Computed values

H at the coincidence interface of Cu(111) with two sheets of 2H-MoS2 (one solute atom per 1.04 nm², matched at 19:12 surface cells, rotated by 6.6°, MoS2 strained by -0.2% and -0.2%) was studied in RPBE+D4 (remark: not checked against measurements; an idealized interface, with no sites tried inside the MoS2), where its E_seg,min (from a bulk Cu interstitial site, negative if bound) equals 0.02 eV.